tantalum disilicide in P6222, no. 180, chromium diffusing by the vacancy mechanism, substitutional on the Ta site, paired with V_Ta
functional: PBEsol on r²SCAN geometries
transition-state chromium magnetic moment: 0 μB

NiAl in Pm-3m, Cr on Ni's site
functional: optB86b-vdW on r²SCAN geometries
atomic magnetic moment of chromium: 2.31 μB